LAK ΔSCF on r²SCAN geometries predicts that an O atom (neighbours Ga at 1.87 Å (which has 4 O), Zn at 2.04 Å (4 O), In at 2.25 Å (6 O), In at 2.25 Å (5 O); 3.89 Å from the defect) at an O vacancy holding one H (charge -1; as H on metal; the missing O was bonded to 2 In and 2 Zn; nearest metals Zn at 2.1 Å, In at 2.2 Å, In at 2.3 Å, Zn at 2.3 Å and Ga at 3.4 Å) in low-density non-crystalline InGaZnO₄ (mass density 5.24 g/cm³) (remark: not checked against measurements; a learned potential made the glass; it may ionize in a larger cell; metals trap two of the electrons, and in HSE06 such forms are almost never as stable as charge +1; without the cell's charged background, about 0.2 eV higher per unit of positive charge) has a ΔBE(O 1s) relative to the O mean in the defect-free film of -0.13 eV.